Calculated properties

Task: estimate the r2SCAN result for orthorhombic Ni6ScGe6 in Immm, #71.
Answer: main component V_zz of the EFG tensor at Sc -2.53 ×10²¹ V/m², EFG asymmetry parameter η at the Sc site 0.06, magnitude of the Sc quadrupole coupling constant 13.5 MHz and highest nuclear quadrupole resonance frequency of scandium 2.89 MHz

Task: estimate the r2SCAN result for Ca2NiPt4Sn3 in P-4m2.
Answer: shortest Pt–Sn bond length 2.60 angstrom, shortest Ni–Pt bond length 2.65 angstrom and shortest Ca–Pt bond length 3.12 angstrom

Q: What does r2SCAN give for K2Cd(N3)4 in C2/m?
A: The main component V_zz of the EFG tensor at K is 0.69 ×10²¹ V/m², the EFG asymmetry parameter η at the K site is 0.13, the magnitude of the K quadrupole coupling constant is 1.01 MHz, the highest nuclear quadrupole resonance frequency of potassium is 0.506 MHz, the main component V_zz of the EFG tensor at Cd is 6.77 ×10²¹ V/m² and the EFG asymmetry parameter η at the Cd site is 0.19.

Q: What does r2SCAN give for tetragonal Ir2MnCr in P4/mmm, #123?
A: The elastic modulus c11 is 369 GPa, the elastic modulus c12 is 145 GPa, the elastic modulus c13 is 173 GPa, the elastic modulus c33 is 323 GPa, the elastic modulus c44 is 201 GPa and the elastic modulus c66 is 201 GPa.